{"compound": "KNaAl₂Te₄", "space_group": "No. 97", "method": "DFT-r2SCAN", "C33 [GPa]": 71.33, "C44 [GPa]": 12.87, "Poisson's ratio (Hill)": 0.256, "polycrystalline P-wave velocity [km s⁻¹]": 3.091, "aggregate shear-wave velocity VS [km s⁻¹]": 1.771, "Debye characteristic temperature from elastic data [K]": 186.1}
{"compound": "Mg₃Zn₅O₈", "space_group": "No. 156", "system": "ε_biax = +1% in the (112̄0) plane", "method": "DFT-PBEsol", "average electron effective mass [m_0]": 0.24}
{"compound": "Na₃LiS₄", "space_group": "No. 164", "system": "ε_biax = +2.4% in the (0001) plane", "method": "GW (G₀W₀@PBE)", "calculated energy gap [eV]": 3.00}
{"compound": "CdI2-type iridium ditelluride", "method": "rVV10", "density of states at the Fermi level [states/eV per atom]": 0.670, "mean Fermi velocity ⟨vF⟩ [10⁵ m/s]": 5.200}
{"compound": "TiSi₃O₈", "space_group": "No. 160", "method": "PBEsol+U", "average volume per atom [A^3/atom]": 19.1}
{"compound": "Y₆ScGaN₈", "space_group": "No. 10", "system": "ε_biax = +2.4% in the (001) plane", "method": "DFT-r2SCAN", "hole effective mass (harmonic mean over directions) [m_0]": 0.417}
{"compound": "TiWN", "space_group": "No. 8", "method": "PET-OMAD-S (machine-learned potential)", "enthalpy of formation [eV/atom]": -1.01}
{"compound": "indium arsenide (InAs)", "space_group": "No. 194", "system": "under 4 GPa pressure", "method": "DFT-PBEsol", "density of states at the Fermi level [states/eV per atom]": 0.373, "mean Fermi velocity ⟨vF⟩ [10⁵ m/s]": 8.218}